r²SCAN+rVV10 run on BaF2(111)/BaCu2Se2(101) stack finished: W_sep = 0.51 J m-2, closest atomic contact across the interface = 2.31 angstrom, interfacial dipole shift = -0.93 eV
r²SCAN + spin-orbit coupling run on TiMnGa2 [P4/mmm] finished: μ_orb of Ti (spins ∥ c) = -0.014 μB, μ_orb of Mn (spins ∥ c) = 0.011 μB, Mn orbital magnetic moment (spin quantization axis along a) = 0.011 μB
HSE06 + spin-orbit coupling run on YAsTe [Pnma], p-type conduction finished: maximum S²σ/τ at 600 K = 0.89 ×10¹⁰ W/(m K² s)
r²SCAN + spin-orbit coupling run on BiAsTe3 [P21/m], holes (remark: The undoped crystal's own electrons and holes change the coefficient by 10 μV/K or more up to 10¹⁸ per cm³ at 300 K, up to 10²⁰ at 600 K and up to 10²⁰ at 900 K, and the second set's often at heavier doping and lower temperature too. Those values, of which some even have their sign reversed, hang on the gap, and on giving electrons and holes the same relaxation time. r2SCAN usually makes a gap too narrow. HSE06 gives these bands a gap of 0.40 eV) finished: Seebeck coefficient at 900 K and a carrier concentration of 1e+19 cm⁻³ = -35 μV K⁻¹
r²SCAN+rVV10 run on Cs4AuICl2 [I4/mmm] finished: principal component of the electric field gradient at the gold site = 0.196 ×10²¹ V/m², Au quadrupolar asymmetry parameter ηQ = 0.00, abs(CQ) for Au = 2.60 MHz, highest nuclear quadrupole resonance frequency of gold = 1.30 MHz
DFT (r2SCAN) run on Cu3Au2Ga2 [C2/m], 197Au Mössbauer effect finished: Au quadrupole splitting = 1.15 mm/s, principal component of the electric field gradient at the gold site = 10.0 ×10²¹ V/m², Au quadrupolar asymmetry parameter ηQ = 0.69
DFT (r2SCAN) run on RbZnBe3F9 [P-6c2], at T = 300 K finished: percentage contribution of four-phonon processes to the scattering of heat-carrying phonons = 11, wave-like tunneling share of κL in percent = 37
DFT (r2SCAN) run on Ca6IrAu [P-31c] finished: abs(CQ) for Ir = 59.8 MHz, highest nuclear quadrupole resonance frequency of iridium = 29.9 MHz, principal component of the electric field gradient at the gold site = 3.38 ×10²¹ V/m², Au quadrupolar asymmetry parameter ηQ = 0.00, abs(CQ) for Au = 44.6 MHz, highest nuclear quadrupole resonance frequency of gold = 22.3 MHz
hybrid DFT (HSE06) run on chalcopyrite BeGeAs2, interstitial arsenic (As_i) finished: (+/0) level relative to the valence band maximum = 0.37 eV, donor ionization energy (+/0) = 0.93 eV, acceptor ionization energy (0/−) = 0.69 eV, (0/−) level's depth below the conduction band minimum = 0.60 eV
r²SCAN+U run on CaMnTeO6 [P312] finished: rms atomic displacement of calcium per Cartesian direction at 0 K = 0.048 angstrom, rms atomic displacement of manganese per Cartesian direction at 0 K = 0.035 angstrom, rms atomic displacement of tellurium per Cartesian direction at 0 K = 0.029 angstrom, rms atomic displacement of oxygen per Cartesian direction at 0 K = 0.054 angstrom
DFT (r2SCAN) run on Pd14AuAl [Amm2], 197Au Mössbauer effect finished: Au quadrupole splitting = 1.04 mm/s, principal component of the electric field gradient at the gold site = 9.72 ×10²¹ V/m², Au quadrupolar asymmetry parameter ηQ = 0.18
DFT (r2SCAN) run on Ba2GeIr3O12 [R-3m] finished: density of states at the Fermi level with spin-orbit coupling = 0.08 per eV per atom